| Crystal | Symmetry | System | Method | Result |
|---|---|---|---|---|
| ZrHfCN | I-4m2 | - | DFT-HSE06 | volume 12 Å³/atom |
| half-Heusler CuMgBi | F-43m | pressurized to 3 GPa | DFT-PBEsol | volume 20 Å³/atom |
| In3GaSe3S | Cm | - | r²SCAN-L | hole mass (harmonic mean over directions) 0.283 m_e |
| CuGeP2 | I-42d | - | DFT (LDA) | volume 18 Å³/atom |
| CaSb2O6 | C2/m | - | optPBE-vdW | computed smallest direct gap 1.639 eV |
| RbBa2SbO | P4/mmm | - | DFT-r2SCAN | density 5.155 g/cm³; mean distance to the nearest neighbour 2.941 Å; lattice constant a 5.432 Å; lattice constant c 5.435 Å; mean distance from the Rb site to its 2 nearest neighbours 2.718 Å |
| ScVB4 | P6/mmm | - | DFT-HSE06 | density of states within about 0.2 eV of the Fermi level 0.168 states/eV per atom |
| HfTiMoPt | P4mm | - | PBEsol+SOC | density of states within about 0.2 eV of the Fermi level 0.720 states/eV per atom |